First-principles data

## GaAl7N8 in Cm, Fe on Ga's site, an ordered alloy
DD-RSH-CAM results
remark: less sure for a partly filled d or f shell; this method missed its lab check
(0/+) defect level above the top of the valence band: 0.51 eV
donor ionization energy (0/+): 5.48 eV
acceptor ionization energy (-/0): 4.14 eV
(-/0) defect level below the bottom of the conduction band: 1.85 eV

## 2H-MoS2 in P63/mmc, C on S's site next to interstitial H, 2H polytype, at the measured lattice, charge -1
r2SCAN results
mean Bader charge per atom for 3 Mo atoms lying 2.5 Å from the defect center: 1.30 e
mean Bader charge per atom for 6 S atoms lying 3.1 Å from the defect center: -0.65 e
QTAIM charge of a single S atom 3.3 Å away from the defect centre: -0.63 e
mean Bader charge per atom for 3 S atoms lying 3.5 Å from the defect center: -0.64 e
QTAIM charge of a single Mo atom 4.0 Å away from the defect centre: 1.25 e

## reaction Al(CH3CH(CH2)CH3)* + H* → Al* + CH3CH(CH3)CH3* on Al-terminated Al3Ta(110)
harmonic transition-state theory on r2SCAN+rVV10//rev-vdW-DF2 results
remark: the same calculation in rev-vdW-DF2 missed its lab check on barriers; a lower minimum lies just before the saddle
200 °C forward rate constant per site at unit coverages, log10(k/s⁻¹): -2.0
300 °C forward rate constant per site at unit coverages, log10(k/s⁻¹): 0.6
400 °C forward rate constant per site at unit coverages, log10(k/s⁻¹): 2.4

## amorphous In-Ga-Zn oxide (In:Ga:Zn = 3:1:1), O atom (bonded to 4 In at 2.10 to 2.35 Å), defect-free, quenched sample 2
r2SCAN results
remark: such values missed their lab check; a learned potential made the glass
NQCC C_Q for ¹⁷O: 3.19 MHz
quadrupole asymmetry parameter η: 0.73

## α-cristobalite SiO2(101) with 4.9 NH2 per nm², band of the antisymmetric C-H stretch of CH3 bonded to Si (6 modes per cell) at the reacting site after the step N-H* + SiMe3(NMe2) → N-SiMe3* + HNMe2, 1.6 nm² cell
r2SCAN+rVV10 results
remark: such values missed their lab check in r2SCAN+rVV10; one of several forms of this termination; the product may have lower forms
harmonic vibrational frequency of the band's lowest mode: 3090 cm-1
position of the band's highest-lying mode in the harmonic approximation: 3103 cm-1

## La_Hf–V_O complex at the head-to-tail 90° (011) domain wall in orthorhombic Pca21 Hf$_{0.5}$Zr$_{0.5}$O$_{2}$, a twin that exchanges b and c, by the operation (a,c,b), cations ordered in planes that alternate along a, charge +1, defect at (0, 0, 0) and (0.25, -0.25, -0.25) of the non-polar parent's cell, 3-fold O site, one defect per 75 Å² of wall, wall moving with oxygen staying in its cation tetrahedron
r2SCAN+rVV10 results
remark: not checked against measurements; the periodic cell distorts the wall's potential step; the wall slides freely from some places; only estimated from the clean wall's barrier; uncorrected for its images' field, which can attract the wall
highest overall energy barrier for domain-wall motion past the defect in the easier direction: 0.679 eV
overall activation energy for the domain wall to cross the defect, harder direction: 0.679 eV

## silicon carbide in F$\bar{4}$3m, antisite defect Si_C in the Si-type core of the 90° Lomer dislocation, Burgers vector 1/2⟨110⟩, line along ⟨110⟩, glide plane (001), core structure: 5/7 ring, one defect per 12.3 Å of line
dielectric-dependent r2SCAN hybrid on r2SCAN geometries results
remark: the same calculation in r2SCAN missed its lab check in Si; the crystal between the cell's cores is strongly sheared
defect–dislocation binding energy for q = 0, positive for attraction: 4.46 eV

## elementary step CH$_{3}$C(O)$_{2}$CHC(CH)O* + O* → CH$_{3}$C(O)$_{2}$CHC(C)O* + OH* on Ru(10$\bar{1}$1)
r2SCAN+rVV10//rev-vdW-DF2 results
remark: not checked against measurements
reaction energy with each species adsorbed separately: -0.04 eV

## rutile GeO2 in P42/mnm, interstitial N
HSE06 results
remark: a lower state may be missing; this method missed its lab check on levels
zero-phonon line (ZPL) for electron capture at q = +1: 2.09 eV
d$_{FC}$ (electron capture, initial charge state +1): 1.32 eV
⟨ħω⟩ (e⁻ capture, initial q = +1): 124 meV
classical electron capture barrier for charge state +1: 0.11 eV

## gaseous S2Cl2, name: disulfur dichloride
ωB97X-D3(BJ) results
ω_1 (harmonic, 6 modes in ascending order): 94 cm-1
ω_2 (harmonic, 6 modes in ascending order): 214 cm-1
ω_3 (harmonic, 6 modes in ascending order): 255 cm-1
ω_4 (harmonic, 6 modes in ascending order): 505 cm-1
ω_5 (harmonic, 6 modes in ascending order): 516 cm-1
ω_6 (harmonic, 6 modes in ascending order): 568 cm-1

## polar Pca21 HfO$_{2}$ containing 6.25 Sr atoms per 100 cation sites and 3.12 compensating vacancies per 100 O sites (dopants successively filling adjacent cation sheets normal to [001]), Hf$_{30}$Sr$_{2}$O$_{62}$ periodic cell, no epitaxial constraint, relaxed lattice
r2SCAN+rVV10 results
remark: not checked against measurements
tr(ε$_{∞}$)/3: 4.62

## Si DB with Si_2O backbonding near the Al$_{2}$O$_{3}$/Si(001) interface, 0.6 Å into the Si from interface 2, the lower (001) face of Si against Al2O3, total charge +1, reaction: Si-H → bare Si + H in a nearby bond
HISS + transition-state theory with a kT/h prefactor results
remark: one path at one site in one model; the same calculation in HSE06 missed its lab check
log10 of the ZPE-corrected reverse rate constant in s⁻¹ at 125 °C: 4.4
log10 of the ZPE-corrected reverse rate constant in s⁻¹ at 400 °C: 8.1

## gallium nitride, $\mathrm{H_{i}}$–$\mathrm{Ge_{Ga}}$ complex, charge 0, Cs symmetry, local vibrational mode: the highest of 3, mainly a stretch of Ge-H
RPBE at r2SCAN's lattice results
harmonic frequency: 1664 cm-1

## Ru adatom on a free-standing 1T-SnS$_{2}$ monolayer with a nearest-neighbour S divacancy across the layer, one vacancy in the top and one in the bottom face
r2SCAN+rVV10 results
remark: this method missed its lab check
maximum binding energy over all sites, relative to the free atom (positive = bound): 6.08 eV
penetration transition-state energy vs. free atom: -4.25 eV
E$_{f}$ at the lowest-energy site (μ_Ru = bulk Ru): 0.59 eV
relative energy of the pass-through transition state (zero: Ru atom in its bulk): 2.42 eV
energy at the global minimum site vs. adatom on the pristine sheet: -1.36 eV
energy difference between the penetration transition state and an adatom on the pristine sheet, positive if the transition state is higher: 0.47 eV

## the reaction Al(CH3CH(CH2)CH3)2(CH3CH(CH3)O)* → Al(CH3CH(CH2)CH3)2* + CH3CH(CH3)O* on Al-terminated Al3Ti(110)
harmonic transition-state theory on optB88-vdW//rev-vdW-DF2 results
remark: the same calculation in rev-vdW-DF2 missed its lab check on barriers
log10 k$_{fwd}$ (s⁻¹) at 200 °C: 4.6
log10 k$_{fwd}$ (s⁻¹) at 300 °C: 6.0
log10 k$_{fwd}$ (s⁻¹) at 400 °C: 7.0
log10(k$_{rev}$/s⁻¹) at 300 °C, per site at unit coverages: 7.5
log10 of the reactive uptake coefficient per gas-surface collision at T = 300 °C: 0.0

## an N vacancy near the interface of pseudomorphic Al0.25Ga0.75N on GaN(0001), 0.9 Å into the GaN from interface 2, the N face, (000-1), of GaN against Al0.25Ga0.75N, at a site bonded to 1 Al + 3 Ga
TASK results
remark: one site in one model; the same calculation in HSE06 missed its lab check
trap energy E$_{T}$ − E$_{V}$ for the +3/+1 transition, with respect to the GaN valence band: 0.05 eV
trap energy E$_{T}$ − E$_{V}$ for the +1/0 transition, with respect to the GaN valence band: 2.78 eV
trap energy E$_{T}$ − E$_{V}$ for the 0/-1 transition, with respect to the GaN valence band: 2.94 eV

## reaction Ru(Me-amd)* → Ru(CH3NC(CH3)NCH2)* + H* on Ru/Si-terminated CsCl-type RuSi(110), Me-amd: N,N'-dimethylacetamidinate
rev-vdW-DF2 results
remark: this method puts whole depositions too far uphill
reaction energy with each species adsorbed separately: 0.02 eV

## O at an interstitial site in low-density amorphous InGaZnO$_{4}$, ρ = 5.24 g cm⁻³, at a site where it rests at charge 0 as a peroxide ion, with O bonded to Ga at 1.93 Å, Zn at 2.25 Å, In at 2.48 Å, and O bonded to Zn at 2.11 Å, In at 2.15 Å, Zn at 2.38 Å
HSE06 (relaxed in HSE06) results
remark: a learned potential made the glass; not checked against measurements, and a related check on crystals missed; the RPA puts such levels lower in energy; one site in one model
(2-/0) defect level below the bottom of the conduction band: 1.19 eV

## amorphous InGaZnO_x (In/Ga/Zn molar ratio 2/2/1), O atom (bonded to 2 Ga and 1 Zn at 1.83 to 1.93 Å), quenched sample no. 2, free of defects
LAK on r2SCAN geometries results
remark: such values missed their lab check; a learned potential made the glass
NQCC C_Q for ¹⁷O: 4.86 MHz

## cubic diamond (carbon), $\mathrm{V_{C}}$–$\mathrm{N_{C}}$ complex, charge -1, spin 1, about C3v symmetry, nucleus: C with 4 C at 1.54 to 1.56 Å, 2.45 Å from the atom with the most spin, mean of 6 alike
PBEsol on HSE06 geometries results
isotropic ¹³C hyperfine coupling constant: 14.2 MHz
dipolar ¹³C hyperfine coupling constant T (A∥ = a$_{iso}$ + 2T): 1.89 MHz
site spin magnetisation (Voronoi-cell integration): 0.030 electrons

## bare wurtzite ZnO(10-10), Hf atom (in Cl2Hf; bonded to 2 Cl, and to 4 O of the surface) of the adsorbed product of the step HfCl3* → HfCl2* + Cl* (earlier: HfCl4 dissociates at its bond to Cl), coverage 0.75 per nm²
r2SCAN ΔSCF on r2SCAN+rVV10 geometries results
remark: its lab check passed, but had no case like this; its calibration, in a metal, may not carry over; the product may have lower forms; less sure for a transition metal in a compound
BE(Hf 4f7/2) relative to E$_{vac}$ of the surface prior to adsorption (single-line experimental calibration): 21.90 eV

## (110)-oriented rutile TiO$_{2}$ with a bare surface, etch step CF3I(g) → CF3 (on 1 O and 1 Ti) + I (on 1 Ti) (CF3I breaking its C-I bond), periodic surface cell, 1.15 nm² in area
r2SCAN+rVV10 results
remark: sensitive to the slab's thickness
iodine-carbon distance in the transition-state geometry, for the bond that breaks: 3.03 Å
lower bound on the imaginary frequency of the transition state: 239 cm-1

## surface reaction CHCO_ads → CHC_ads + O_ads on single-crystal Ir(211)
harmonic transition-state theory on r2SCAN+rVV10//rev-vdW-DF2 results
remark: the same calculation in rev-vdW-DF2 missed its lab check on barriers
log10 k$_{fwd}$ (s⁻¹) at 200 °C: -4.0
log10 k$_{fwd}$ (s⁻¹) at 300 °C: -1.0
log10 k$_{fwd}$ (s⁻¹) at 400 °C: 1.2
log10(k$_{rev}$/s⁻¹) at 300 °C, per site at unit coverages: -6.6

## amorphous In-Ga-Zn oxide (In:Ga:Zn = 1:3:2), O atom (neighbours Ga at 1.97 Å (which has 5 O), Ga at 2.01 Å (4 O), Zn at 2.03 Å (5 O), In at 2.14 Å (6 O); 2.66 Å from the defect) at an O vacancy (charge +1; the missing O was bonded to 1 In and 2 Ga; nearest metals Ga at 1.8 Å, Ga at 1.8 Å, In at 2.5 Å, Ga at 3.0 Å and Zn at 3.2 Å)
LAK on r2SCAN geometries results
remark: not checked against measurements; a learned potential made the glass; this form is never the stable one in HSE06
¹⁷O Fermi contact term: -36.4 MHz
smallest-magnitude principal value of the ¹⁷O hyperfine tensor: -26.9 MHz
oxygen-17 principal hyperfine parameter A of intermediate magnitude: -27.0 MHz
¹⁷O hyperfine principal value (largest in magnitude): -55.1 MHz